First-principles data

transition-state theory on rev-vdW-DF2//r²SCAN+rVV10 predicts that tricarbonyl(cycloheptatriene)molybdenum adsorbed on a full inhibitor layer of ethanol (bound by EtOH → C2H5O* + ½ H2; 5.9 per nm²) on bare (110) face of molybdenum (1.54 nm² cell, gas at 10 Pa) (remark: not checked against measurements; it binds more strongly between the inhibitors; with estimated vibrations) has a log10 θ_mol,eq (fractional, non-reactive) at 250 °C of -9.9.
transition-state theory on r²SCAN+rVV10 predicts that bis(cyclopentadienyl)dimethylhafnium adsorbed on a full inhibitor layer of pyridine (bound by pyridine → C5H4N* + ½ H2; 4.7 per nm²), less one molecule per cell, on bare (110) face of tungsten (1.48 nm² cell, gas at 10 Pa) (remark: not checked against measurements; with estimated vibrations) has a log10 θ_mol,eq (fractional, non-reactive) at 250 °C of -2.7.
transition-state theory on r²SCAN+rVV10 gives tetrakis(dimethylamido)hafnium adsorbed on a full inhibitor layer of butylamine (bound by BuNH2 → C4H10N* + ½ H2; 2.5 per nm²), less one molecule per cell, on bare Ru(0001) (1.57 nm² cell, gas at 10 Pa) (remark: not checked against measurements; with estimated vibrations) a log10 θ_mol,eq (fractional, non-reactive) at 250 °C of -0.5.
transition-state theory on optB88-vdW//r²SCAN+rVV10 gives Mo(CO)6 adsorbed on a full inhibitor layer of 1,2,4-triazole (bound by triazole + OH* → C2H2N3* + H2O; 3.4 per nm²), less one molecule per cell, on amorphous SiO2 with 4.1 OH per nm² (1.45 nm² cell, gas at 10 Pa) (remark: not checked against measurements; one patch of a glass that a learned potential made; the slab has a lower form; with estimated vibrations) a log10 θ_mol,eq (fractional, non-reactive) at 250 °C of -5.1.
transition-state theory on ωB97M-V//r²SCAN+rVV10 gives C6H6 adsorbed on amorphous HfO2 with 6.7 OH per nm² (1.19 nm² cell, gas at 10 Pa) (remark: not checked against measurements; one patch of a glass that a learned potential made) a log10 θ_mol,eq (fractional, non-reactive) at 250 °C of -4.3.
transition-state theory on HSE06-D3(BJ)//r²SCAN+rVV10 gives tetrakis(dimethylamido)hafnium adsorbed on a full inhibitor layer of acetic acid (bound by AcOH + NH2* → C2H3O2* + NH3; 4.3 per nm²), less one molecule per cell, on amorphous Si3N4 with 4.3 NH2 and 4.3 NH per nm² (1.16 nm² cell, gas at 10 Pa) (remark: not checked against measurements; one patch of a glass that a learned potential made; the slab has a lower form; with estimated vibrations) a log10 θ_mol,eq (fractional, non-reactive) at 250 °C of -7.8.
transition-state theory on rev-vdW-DF2//r²SCAN+rVV10 predicts that chlorotrimethylsilane adsorbed on bare Cu(111) (0.88 nm² cell, gas at 10 Pa) (remark: this method missed its lab check on desorption) has a log10 θ_mol,eq (fractional, non-reactive) at 250 °C of -8.1.
transition-state theory on HSE06-D3(BJ)//r²SCAN+rVV10 predicts that MoCl5 adsorbed on a full inhibitor layer of butyltrihydroxysilane (bound by Si(nBu)(OH)3 + OH* → SiC4H11O3* + H2O; 3.6 per nm²), less one molecule per cell, on amorphous Al2O3 surface bearing 7.2 OH groups per nm² (1.11 nm² cell, gas at 10 Pa) (remark: not checked against measurements; one patch of a glass that a learned potential made; the reference layer relaxed to a lower form; the slab has a lower form; with estimated vibrations) has a log10 θ_mol,eq (fractional, non-reactive) at 400 °C of -2.6.
transition-state theory on rev-vdW-DF2//r²SCAN+rVV10 gives MoCl5 adsorbed on a full inhibitor layer of ethanol (bound by EtOH → C2H5O* + ½ H2; 6.7 per nm²) on clean (100) surface of TiN (1.78 nm² cell, gas at 10 Pa) (remark: not checked against measurements; each molecule is taken to wait as the bound ion; the adsorbed precursor is ionized, so this holds only at about one per cell; with estimated vibrations) a log10 θ_mol,eq (fractional, non-reactive) at 400 °C of -4.6.